HgCd2S2Se in Imm2, no. 44 | DFT (PBEsol) (remark: doubtful: the gap is so narrow that the bands may be inverted) | harmonic mean of the directional hole effective masses: 0.082 m_e
ordered W0.25Mo0.75S2 in Imm2, no. 44, biaxial ε∥ = +3%, (010) plane | GFN1-xTB (tight binding) | harmonic mean of the directional hole effective masses: 1.160 m_e
cadmium germanium diphosphide chalcopyrite | DFT (PBEsol) | harmonic mean of the directional hole effective masses: 0.147 m_e | melting temperature: 800.1 K [expt.: melting point = 776 °C (or peritectic or liquidus temperature)]
SnCd2SiN4 in Pc, no. 7, in the unit cell of Zn2SnSiN4 | DFT (PBE) | harmonic mean of the directional hole effective masses: 0.670 m_e
LiPS3 in C2/m, no. 12 | rev-vdW-DF2 (remark: doubtful) | harmonic mean of the directional hole effective masses: 1.103 m_e
Mo4S3Se4Te in Cm, no. 8, +0.8% [010] uniaxial strain | GFN1-xTB (tight binding) | harmonic mean of the directional hole effective masses: 2.272 m_e
rhombohedral AlLaO3 in R-3c, on the lattice of AlInO3 | SCAN | harmonic mean of the directional hole effective masses: 0.883 m_e
Sn3ZnO4 in P4mm, no. 99, under 3 GPa pressure | rVV10 | harmonic mean of the directional hole effective masses: 1.035 m_e
caesium lead triiodide in Pm-3m, no. 221, under 2 GPa pressure | PBE+D3(BJ) | harmonic mean of the directional hole effective masses: 0.079 m_e
SiMoN2Cl4 in Amm2 | DFT-LDA | harmonic mean of the directional hole effective masses: 1.145 m_e
Ga4Al2P5As in Pmm2, -1% uniaxial strain along [010] | DFT (PBEsol) | harmonic mean of the directional hole effective masses: 0.234 m_e | strain-induced change in total energy: 0.844 meV/atom | uniaxial normal stress (compression negative): -1.318 GPa
HfZr2Sr3O9 in P4/mmm, no. 123 | mBJ (remark: doubtful) | harmonic mean of the directional hole effective masses: 1.536 m_e